First-principles data

According to rev-vdW-DF2//r2SCAN+rVV10, the reaction SiH4(g) + Cl* → H* + SiH3Cl(g) (exchange with a surface group; the two bonds swap partners) at a surface Si atom on chlorine-terminated Si(001)-2×1 surface with one germanium atom just beneath the reaction site (2.36 nm² surface cell) (remark: not checked against measurements) has an adsorption energy before reaction (negative if bound) of -0.13 eV, a reaction energy (from the separated reactants to the separated products) of 0.02 eV and a reaction energy (from the separated reactants to the adsorbed products, before desorption) of 0.12 eV.

At the rev-vdW-DF2//r2SCAN+rVV10 level, the etch step (*Si)(*SiH)SiCl2 + HCl(g) → (*Si)SiCl3 + *SiH2 (HCl breaking the Si-Si chain bond; once the site has reacted with 1 HCl) on H/Si(110) at a coverage of one H on every top-layer Si atom (1.25 nm² surface cell) (remark: not checked against measurements) shows an adsorption energy before reaction (negative if bound) of -0.21 eV and a reaction energy (from the separated reactants to the product) of 0.42 eV.

According to HSE06-D3(BJ)//r2SCAN+rVV10, the reaction Zr-O-H* + Hf(NMe2)4 → Zr-O-Hf(NMe2)3* + HNMe2 (next cycle's ligand exchange; following O-H* + ZrCl4 → O-ZrCl3* + HCl and then O-ZrCl3* + H2O → O-ZrCl2(OH)* + HCl and then O-ZrCl2(OH)* + H2O → O-ZrCl(OH)2* + HCl and then O-ZrCl(OH)2* + H2O → O-Zr(OH)3* + HCl; the grafted Zr is bonded to one O and one OH of the surface) on α-cristobalite SiO₂(101) with 4.9 single Si-OH groups per nm² (1.63 nm² surface cell) (remark: not checked against measurements) has an adsorption energy before reaction (negative if bound) of -1.95 eV, a reaction energy (from the separated reactants to the separated products) of -1.39 eV, a reaction energy (from the separated reactants to the separated products, at the best site found) of -1.70 eV, a reaction energy (from the separated reactants to the adsorbed products, before desorption) of -2.81 eV and a desorption energy of the gaseous product of 1.41 eV.

At the rev-vdW-DF2//r2SCAN+rVV10 level, the etch step CH3Cl(g) → CH3 (on 1 O) + Cl (on 1 Al) (CH3Cl breaking its C-Cl bond) on α-Al₂O₃ (0001), clean surface (1.37 nm² surface cell) (remark: not checked against measurements) shows an adsorption energy before reaction (negative if bound) of -0.84 eV and a reaction energy (from the separated reactants to the product) of -1.67 eV.

At the RPBE//r2SCAN+rVV10 level, the etch step (*Ge)2(*GeH)GeH + HCl(g) → (*Ge)2(*GeH)GeCl + H2(g) (HCl replacing H) on Ge(100)-(2×1), with one H on each dimer atom (1.28 nm² cell) (remark: not checked against measurements) shows an adsorption energy before reaction (negative if bound) of 0.14 eV, a reaction energy (from the separated reactants to the separated products) of -0.55 eV, a reaction energy (from the separated reactants to the adsorbed products, before desorption) of -0.54 eV and a desorption energy of the gaseous product of -0.02 eV.